Simulation summary

## m-HfO₂, oxygen vacancy next to interstitial hydrogen, in its lowest form at each charge
DD-r2SCAN results
remark: not checked against measurements
defect relaxation volume in charge state -1 at EF = E_VBM: 2.0 Å^3
defect relaxation volume in charge state -1 at EF = E_CBM: 0.8 Å^3
formation energy shift per percent of tensile biaxial (001) strain, q = -1, at EF = EV: -55 meV/%
formation energy change per unit tensile strain under [100] uniaxial stress, q = -1, EF at the valence band maximum: -82 meV/%